Calculations on the band of the torsion of OH bonded to Si (one mode per cell) at the reacting site before the step O-Hf(C5H5)2Cl* + H2O → O-Hf(C5H5)2(OH)* + HCl (earlier: HfCp2Cl2 binds at O-H and loses Cl as HCl) on SiO2(101) (α-cristobalite, 4.9 single silanols/nm²) (1.6 nm² per periodic cell) with PBEsol (remark: such values missed their lab check in r2SCAN+rVV10; less sure, as it couples to atoms that were held) yield a harmonic wavenumber of 526 cm-1.
With PBEsol, we obtain for the band of the bend of CH bonded to two C and N (mixed with the rock of CH3 bonded to C; the lower in wavenumber of 2 such; 2 modes per cell) at the reacting site after the step SiH3(NiPr2) → SiH3* + NiPr2* on pristine Ru(0001) slab (1.0 nm² per periodic cell) (remark: such values missed their lab check in r2SCAN+rVV10; the product may have lower forms) a harmonic wavenumber (intensity-weighted mean) of 1191 cm-1.
Calculations on a vacancy of Sc next to interstitial H in cubic Sc2O3 (Ia-3) (charge -2, C1 symmetry, local vibrational mode: the highest of 3, mainly a stretch of O-H) with HSE06 at r2SCAN's lattice (remark: rough, as the stretch pulls hard on its neighbours) yield a harmonic wavenumber of 3485 cm-1.
With r2SCAN+rVV10, we obtain for a gain peak (mostly the symmetric Ge-H stretch of GeH3 bonded to Ge) in the infrared difference spectrum (after less before, reacting groups only, field normal to the surface, 20 cm-1 line width) of the step Ge2H6(g) → GeH3* + GeH3* (at two bonded surface atoms (bare Ge and bare Ge)) on otherwise H-passivated (110) surface of Si (1.3 nm² per periodic cell) (remark: the product may have lower forms) a harmonic wavenumber of 2115 cm-1.
With HSE06 at r2SCAN's lattice, we obtain for Si on Hf's site next to a vacancy of Hf in HfSiO4 (I41/amd) (charge -4, C2 symmetry, local vibrational mode: the highest of 3 found about its light atoms, in a phonon gap) (remark: its lab check passed, but had no case like this) a harmonic wavenumber of 787 cm-1.
With PBEsol, we obtain for the band of the antisymmetric B-H stretch of BH2 bonded to B and N (2 modes per cell) at the reacting site after the step N-H* + B2H6 → N-B2H5* + H2 on β-Si3N4(0001) with 6.0 NH2 and 6.0 NH per nm² (1.5 nm² cell) (remark: such values missed their lab check in r2SCAN+rVV10; the product may have lower forms) a harmonic wavenumber (intensity-weighted mean) of 2536 cm-1.
Calculations on Al on B's site next to C on B's site in h-BN (P63/mmc) (at the measured lattice, charge -1, C1 symmetry, local vibrational mode: the only one) with HSE06 (remark: the defect's name may not fit its relaxed structure; may lie within the host's longitudinal optical band) yield a harmonic wavenumber of 1591 cm-1.
Calculations on an O–Sc defect pair (O_i–Sc_Si) in 4H-silicon carbide (P63mc, #186) (4H polytype, charge -1, Cs symmetry, local vibrational mode: the 3rd highest of 3, in a phonon gap) with r2SCAN (remark: its lab check passed, but had no case like this) yield a harmonic wavenumber of 658 cm-1, a harmonic wavenumber (¹⁸O in place of ¹⁶O at the defect's O) of 653 cm-1 and a harmonic wavenumber (¹³C in place of ¹²C at a C 1.41 Å from the defect's O) of 651 cm-1.
With PBEsol, we obtain for the band of the antisymmetric deformation of CH3 bonded to C (4 modes per cell) at the reacting site after the step ZnEt2 → ZnEt* + Et* on pristine Ir(111) slab (1.0 nm² per periodic cell) (remark: such values missed their lab check in r2SCAN+rVV10; the product may have lower forms) a harmonic wavenumber (intensity-weighted mean) of 1390 cm-1.
Calculations on the band of the Hf-O stretch of O bonded to Hf and two Zr (mixed with the skeletal bend at Zr bonded to seven O; one mode per cell) at the reacting site before the step HfCl3* → HfCl2* + Cl* (earlier: HfCl4 dissociates at its bond to Cl) on bare (-111) surface of monoclinic ZrO2 (1.3 nm² per periodic cell) with r2SCAN+rVV10 (remark: such values missed their lab check in r2SCAN+rVV10) yield a harmonic wavenumber of 679 cm-1.
With PBEsol, we obtain for the band of the antisymmetric deformation of CH3 bonded to Ga (4 modes per cell) at the reacting site before the step O-GaMe2* + H2O → O-GaMe(OH)* + CH4 (earlier: GaMe3 binds at O-H and loses Me as CH4) on a-InGaZnO4 terminated by OH at an areal density of 6.9 nm⁻² (1.2 nm² per periodic cell) (remark: such values missed their lab check in r2SCAN+rVV10; one small patch, and a learned potential made the glass; noisy force constants) a harmonic wavenumber (intensity-weighted mean) of 1380 cm-1.
Calculations on a H–Sn defect pair (H_i–Sn_In) in zinc-blende indium phosphide (charge 0, C3v symmetry, local vibrational mode: the 3rd highest of 4, mostly of atoms other than the defect's H, 2-fold degenerate) with RPBE at r2SCAN's lattice (remark: may lie within the host's longitudinal optical band) yield a harmonic wavenumber (64-site cell, one k-point) of 350 cm-1.